Within HISS, C substituting for O near the a-HfO2/a-InGa3Zn2O8 interface (6.8 Å from interface 2 on the amorphous InGa3Zn2O8 side) (remark: one site in one model; a metastable level in HSE06; the glass itself may hold the carrier; includes a wider rearrangement of the stack; the same calculation in HSE06 missed its lab check) is found to have an E(+1/0) − E_V, with E_V of amorphous InGa3Zn2O8 of 3.06 eV and an E(-1/-2) − E_V, with E_V of amorphous InGa3Zn2O8 of 3.26 eV.